Formula & System & Theory & Remark & ¹¹⁵In quadrupolar coupling constant C_Q [MHz] \\
\hline
amorphous InGaZnO4 (cooled at 270 K/ps) & In atom (bonded to 5 O at 2.09 to 2.20 Å), defect-free, quenched sample 3 & r2SCAN with semicore states & such values missed their lab check, which had only other elements; a learned potential made the glass; the sign means little, as η is near 1 & 238 \\